V_Ga near the Al2SiO5/GaN(0001) interface, 3.5 Å deep in GaN from interface 1, the Ga-polar (0001) face of GaN in contact with Al2SiO5, 4-fold N coordinated by HSE06 hybrid DFT (remark: one site in one model; the defect moves or rebonds away from this site; includes a wider rearrangement of the stack; not converged with the cell's size; this method missed its lab check; includes rebonding) => vertical CTL from q = +2 to q = +3 with respect to the GaN VBM 0.49 eV, relaxation energy after the vertical transition from charge +2 to +3 1.10 eV, configuration coordinate displacement ΔQ for the +3/+2 transition 4.4 amu^½ Å
clean In2O3(111) slab with the bixbyite structure, ligand transfer O* + SOF2 → O-SOF* + F*, which hands F to a top In atom (originally bonded to 5 O), A = 1.78 nm² per surface cell by r2SCAN+rVV10 (remark: not checked against measurements; a higher saddle may lie on the way) => ΔE_TS (relative to the separated reactants) -0.15 eV, activation energy of the reverse reaction 0.77 eV
InGaZnO4 with an amorphous structure, O atom (bonded to 1 In and 2 Ga; 2.75 Å from the defect) at an O vacancy (charge +2; the missing O was bonded to 1 In, 1 Ga and 2 Zn; nearest metals Zn at 1.9 Å, Ga at 2.0 Å, Zn at 2.4 Å, In at 2.5 Å and Ga at 3.2 Å) by HSE06 on r2SCAN geometries (remark: such values missed their lab check; a learned potential made the glass) => NQCC C_Q for ¹⁷O 5.64 MHz
Si dangling bond (Si_2O≡Si•) near the interface of the HfO2/SiO2 stack with Si(001) (model 2), 0.5 Å into the Si from interface 1, the upper (001) face of Si against SiO2, total charge 0, reaction: Si• + HCl → Si-Cl + H by r2SCAN+rVV10 + transition-state theory with a kT/h prefactor (remark: one path at one site in one model; not checked against measurements) => log10(k_f/s⁻¹) with zero-point energy correction at 125 °C 8.1, log10(k_f/s⁻¹) with zero-point energy correction at 400 °C 10.3, decadic logarithm of the ZPVE-corrected rate constant of the reverse reaction in s⁻¹ at 125 °C 7.4, decadic logarithm of the ZPVE-corrected rate constant of the reverse reaction in s⁻¹ at 400 °C 9.9
the reaction Rh(C2H4)2(acac)* → Rh(C2H4)(acac)* + C2H4* on Rh(111) precovered with 10.2 H per nm², 1.57 nm² cell, acac: acetylacetonate by rev-vdW-DF2 (remark: this method missed its lab check on clean surfaces' barriers; DFT didn't follow the whole path; the clean surface's value is doubtful; it binds differently on the clean surface) => coverage-induced shift of the transition-state energy from its clean-surface value, both relative to the gas phase 0.51 eV
aqueous cleavage of the Si-B bond of SiF3-BH3⁻ (a cluster model of boron-doped silicon) by water, microsolvated by 3 additional waters, in pure water, associative channel by LC-ωPBE-D3(BJ)/SMD//B3LYP-D4 (remark: this method missed its lab check) => G_rel of the reactant complex (RC) at 25 °C, with the infinitely separated reactants set to zero 28.9 kJ/mol, ΔG‡(TS1) relative to separated reactants (Si–O formation + 2 H transfers, 25 °C) 118.2 kJ/mol, G(first intermediate, adduct) − G(separated reactants) at 25 °C 98.2 kJ/mol, Gibbs free energy of the second transition state (H transfer) relative to the separated reactants at 25 °C 136.2 kJ/mol, Gibbs free energy change from the separated reactants to the second intermediate, an adduct, at 25 °C 2.8 kJ/mol, TS3 free energy vs. free reactants (Si-B bond rupture, 25 °C) 27.8 kJ/mol
cubic ordered AlSb0.125As0.875 [F-43m], C interstitial (C_{i}), alloy with ordered site occupancies by G0W0 from r2SCAN + r2SCAN relaxation energies (remark: a charge may not be stable; a lower state may be missing; not converged with the cell's size; not checked against measurements) => ε(-/2-) − E_v 1.80 eV
the 180° domain wall on (100) in polar orthorhombic (Pca21) ZrO2, with the tetragonal pattern kept and the polar layers in register, strained across the polar axis by -3% along a and 0% along b by GGA-PBEsol (remark: not checked against measurements) => DW energy 170 mJ/m², barrier for the whole wall to move one step, with oxygen staying in its cation tetrahedron 48.5 mJ/m², polarization discontinuity across the wall, O retained in its cation tetrahedron 116.7 μC/cm²
O vacancy with added 2 H near the interface of SiO2 on Si0.75Ge0.25(001) strained to Si, within Si0.75Ge0.25, 0.3 Å from interface no. 1 by HSE06 hybrid DFT (remark: one site in one model) => net spin moment, q = +2 0.00 μ_B
am-HfO2 with a surface F concentration of 6.7 at./nm², intact adsorbed Mo(CO)6, coverage = 0.84/nm2 by r2SCAN on r2SCAN+rVV10 geometries (remark: one small patch, and a learned potential made the glass; the surface is metastable, as it has a lower form) => vacuum level (VL) shift due to the adsorbate, referenced to the adsorbate-free surface -0.64 eV
atomic Cl adsorbed on Ru/Si-terminated CsCl-type RuSi(110) precovered with 3.1 Cl per nm², 0.97 nm² cell by RPBE//rev-vdW-DF2 (remark: the same calculation in rev-vdW-DF2 missed its lab check on clean surfaces) => surface binding energy of the adsorbate, E_b (negative if bound) -2.67 eV, ΔE_ads relative to the clean surface (positive = weaker adsorption) -0.15 eV
clean GaAs(111)B-(2×2) surface, neutral S atom on As's site, lateral cell area of 1.66 nm² by r2SCAN+rVV10 (remark: includes a rearrangement of the surface; its electronic state is in doubt) => average S–host bond length for S in the third atomic layer 2.44 Å